## Rb2Pt3TiI6Cl6 (P-1), (001) surface
DFT (r2SCAN) results
surface energy: 0.03 J/m2

## (211) cubic Ra4RbB3N6 surface (Im-3m, #229)
DFT (r2SCAN) results
surface energy: 0.61 J/m2

## (001) triclinic W9Se13S17 surface (P1, #1)
r2SCAN+rVV10 results
surface energy: 0.13 J/m2

## (010) orthorhombic FeMn3 surface (Immm, #71)
DFT (r2SCAN) results
surface energy: 2.08 J/m2